{"formula": "bare monoclinic HfO2(-111)", "case": "one impact of a neutral 25 eV N atom, incident along the normal, aimed at a point 0.1 Å from the highest Hf atom, on a line that passes 1.69 Å from O at the top and 0.10 Å from Hf 0.9 Å below the top, slab at 0 K, at the moment of the greatest force on the projectile", "xc": "r²SCAN+rVV10 on r²SCAN geometries", "remark": "not checked against measurements; one trajectory, not a mean", "system potential energy measured from that of the unperturbed target and the free projectile [eV]": 22.91}